Task: estimate the PBEsol result for Cu/Cu(111), single adatom at a B-type step with alternating Cu and Ta edge atoms (remark: the same calculation in r2SCAN+rVV10 missed its lab check on barriers; the adatom is metastable, as it's lower once it enters or rearranges the surface; the added element's arrangement is assumed).
Answer: upper-terrace diffusion barrier (hopping) 0.045 eV, activation energy for adatom hopping along the foot of the step 0.684 eV, barrier for adatom descent by rolling over the step edge, from the upper-edge site 0.273 eV, Ehrlich–Schwoebel barrier for hopping (step-descent saddle energy minus terrace saddle energy) -0.041 eV, step-edge exchange barrier for downward transport, referenced to the adatom at the upper edge 0.111 eV and ESB for descent by exchange (descent transition state relative to terrace transition state) -0.203 eV

Task: estimate the PBEsol result for Rh/Rh(111), single adatom at an A-type step with alternating Rh and Bi edge atoms (remark: the same calculation in r2SCAN+rVV10 missed its lab check on barriers; the adatom is metastable, as it's lower once it enters or rearranges the surface; the added element's arrangement is assumed).
Answer: upper-terrace diffusion barrier (hopping) 0.127 eV, activation energy for adatom hopping along the foot of the step 0.661 eV, barrier for adatom descent by rolling over the step edge, from the upper-edge site 1.278 eV, Ehrlich–Schwoebel barrier for hopping (step-descent saddle energy minus terrace saddle energy) 1.260 eV, step-edge exchange barrier for downward transport, referenced to the adatom at the upper edge 0.261 eV and ESB for descent by exchange (descent transition state relative to terrace transition state) 0.243 eV